BeAl (P-6m2), under 8 GPa | PBEsol | density of states within about 0.2 eV of the Fermi level: 0.384 states/eV per atom | mean Fermi velocity: 11.47 10⁵ m/s
Ge (Ia-3), under 2.5 GPa | PBEsol | density of states within about 0.2 eV of the Fermi level: 0.208 states/eV per atom
Hf2TiCN2 (Imm2), +2.25% (001) biaxial strain, out-of-plane dimension fixed | r²SCAN | density of states within about 0.2 eV of the Fermi level: 0.324 states/eV per atom | energy relative to the unstrained cell: 22.02 meV/atom | mean in-plane stress, positive in tension: 13.62 GPa
TaTiWMo (Pmmn), +1.5% uniaxial strain parallel to [100] | PBEsol | density of states within about 0.2 eV of the Fermi level: 0.986 states/eV per atom | energy relative to the unstrained cell: 2.358 meV/atom | uniaxial stress, positive in tension: 3.252 GPa
TiHfCN (R3m), +1.5% uniaxial strain parallel to [0001] | r²SCAN | density of states within about 0.2 eV of the Fermi level: 0.298 states/eV per atom | mean Fermi velocity: 6.722 10⁵ m/s | energy relative to the unstrained cell: 3.436 meV/atom | uniaxial stress, positive in tension: 6.718 GPa
RhNi (R-3m) | PBEsol | density of states within about 0.2 eV of the Fermi level: 1.667 states/eV per atom | mean Fermi velocity: 3.239 10⁵ m/s | spin polarisation near the Fermi level: -24.05 % | largest spin moment on one atom: 0.769 μB
BiSe2 (P63/mmc) | vdW-DF-cx | density of states within about 0.2 eV of the Fermi level: 0.790 states/eV per atom
CrTiN2 (P4/mmm), -3% uniaxial strain parallel to [001] | LDA | density of states within about 0.2 eV of the Fermi level: 0.514 states/eV per atom | mean Fermi velocity: 4.087 10⁵ m/s | spin polarisation near the Fermi level: 20.34 % | largest spin moment on one atom: 1.888 μB
LaGeSn (I-4m2) | PBEsol | density of states within about 0.2 eV of the Fermi level: 0.414 states/eV per atom
CoI2 (P-3m1) | r²SCAN+rVV10 | density of states within about 0.2 eV of the Fermi level: 2.221 states/eV per atom | mean Fermi velocity: 0.831 10⁵ m/s | spin polarisation near the Fermi level: -65.21 % | largest spin moment on one atom: 2.327 μB
Ni4InGaZn2 (Pmmm) | PBEsol | density of states within about 0.2 eV of the Fermi level: 0.544 states/eV per atom
TbTe2 (P4/nmm), +0.75% biaxial strain in the (001) plane | PBEsol | density of states within about 0.2 eV of the Fermi level: 2.699 states/eV per atom | spin polarisation near the Fermi level: -93.75 % | largest spin moment on one atom: 5.659 μB | mean in-plane stress, positive in tension: 0.991 GPa